DFT results

HSE03 run on AlN in F-43m, (110) surface, 4.7 Å film finished: E_vac − E_CBM = 3.33 eV; vs expt.: AlN (P63mc): electron affinity = 1.9 eV